formula & system & method & remark & bond length Cl-Hf [Å] & height above the adsorbate-free surface's top heavy atom [Å] \\
\hline
W(110)-(2×1) with 0.5 ML of O in threefold hollow sites & Cl atom (in Cl3Hf; bonded to Hf; one of 2 alike) of reacted HfCl4 (split into Cl3Hf (on O and W) and Cl (on W)), adsorption density 0.88 nm⁻² & r²SCAN+rVV10 & other products may be lower & 2.35 & 2.3 \\